Q: What does PBEsol on HSE06+D3(BJ) geometries give for an S vacancy (charge -1; spin moment 1 μB; 1.5 Å into the monolayer WS2 from the interface; nearest its centre are W at 2.4 Å, W at 2.4 Å and W at 2.4 Å) in a stack of amorphous HfO2 on monolayer WS2 (remark: atoms' shifts narrowly missed their lab check; one small model of the interface)?
A: The average initial-state W 4f BE shift due to the defect for the 2 atoms in the lower-valued of 2 groups 2.4 Å from its center is -0.71 eV, the defect-induced W 4f BE shift without final-state effects (one atom 2.4 Å from the defect center, higher signed value of the 2 site types there) is -0.49 eV, the initial-state contribution to the defect-induced S 2p binding-energy shift ΔE$_B$, averaged over 2 atoms at a distance of 3.0 Å from the defect center is -0.39 eV, the initial-state contribution to the defect-induced S 2p binding-energy shift ΔE$_B$, averaged over 4 atoms at a distance of 3.1 Å from the defect center is -0.35 eV, the S 2p ΔBE due to the defect (initial state, single atom, r = 3.2 Å from the defect centre) is -0.60 eV and the O 1s ΔBE due to the defect (initial state, single atom, r = 3.4 Å from the defect centre) is -0.06 eV.